DFT results

PBEsol on HSE06 geometries gives an Au-for-Ga substitution (Au<sub>Ga</sub>) in beta-gallium oxide (charge +1, spin 1/2, on the Ga site with 6 O at a mean 2.00 Å, about C1 symmetry, nucleus: Ga with 4 O at 1.83 to 1.85 Å, 3.42 Å from the atom with the most spin) (remark: the isotropic part lacks core polarization) a ⁶⁹Ga isotropic hyperfine coupling of -7.93 MHz and a ⁶⁹Ga anisotropic hyperfine parameter b (A∥ = a + 2b) of 3.10 MHz.

r2SCAN on HSE06 geometries predicts that a complex of a Mg-for-Ga substitution and a Mn-for-Ga substitution (Mg<sub>Ga</sub>–Mn<sub>Ga</sub>) in wurtzite gallium nitride (P6<sub>3</sub>mc) (charge 0, spin 3/2, about Cs symmetry, nucleus: Ga with 4 N at 1.94 to 1.98 Å, 3.17 Å from the atom with the most spin, mean of 2 alike) (remark: the isotropic part lacks core polarization; in a test radical the isotropic part was over 25% off the all-electron value) has a ⁶⁹Ga isotropic hyperfine coupling of 14.1 MHz and a ⁶⁹Ga anisotropic hyperfine parameter b (A∥ = a + 2b) of 0.74 MHz.

r2SCAN on HSE06 geometries gives a complex of a Be-for-Ga substitution and an As vacancy (Be<sub>Ga</sub>–V<sub>As</sub>) in zinc-blende gallium arsenide (charge +1, spin 1/2, about Cs symmetry, nucleus: Ga with 4 As at 2.45 to 2.47 Å, 4.04 Å from the atom with the most spin) (remark: this charge is never the stable one; the isotropic part lacks core polarization; in a test radical the isotropic part was over 25% off the all-electron value) a ⁶⁹Ga isotropic hyperfine coupling of 63.3 MHz and a ⁶⁹Ga anisotropic hyperfine parameter b (A∥ = a + 2b) of 5.13 MHz.